Simulation summary

When In2SbF (P-6m2) is calculated with DFT (LDA), the volume is 22.8 Å³/atom.
We ran DFT (LDA) on zirconium diselenide (ZrSe<sub>2</sub>) (No. 164) and found that its volume is 23.8 Å³/atom.